Computed values

[PBE+D3(BJ)] 1T-platinum(IV) selenide in P-3m1, 2D sheet, 1L: ionization potential = 5.6 eV
[GGA-PBE] theta-Al2O3 in C2/m, neutral O vacancy (site 3 of 3), 30-atom cell: average nearest-neighbor outward relaxation at the defect site = -0.027 Å, maximum atomic displacement in the host lattice = 0.198 Å
[DFT-LDA] 3R-molybdenum(IV) sulfide in R3m, 2D sheet, thickness of 5 layers: m_h* (harmonic average over directions) = 0.648 m_0
[GGA-PBEsol] SrCu₂As₂ in I4/mmm: near-Fermi-level density of states (DOS, window half-width ≈ 0.2 eV) = 0.384 states/eV per atom
[AM05] NaSn₅ in P-42₁m, Sb atom occupying a Sn lattice site (Sb(Sn)) (9-fold site), site fraction 1/20 (remark: doubtful: it includes the strain energy of another functional's geometry): energy of substitution = 0.0 eV
[GGA-PBE] Ga2Al5PAs6 in Cm: V/N = 23 A^3/atom
[r²SCAN] chromite (FeCr₂O₄) (remark: doubtful): near-Fermi-level density of states (DOS, window half-width ≈ 0.4 eV) = 0.389 states/eV per atom, spin polarisation in the vicinity of the Fermi level = 99.71 %
[DFT-LDA] SiGeN₂O in Cc (remark: doubtful: it includes the strain energy of another functional's geometry): mixing energy relative to Ge₂N₂O and Si₂N₂O in the Cmc21 structure = 0.305 meV per atom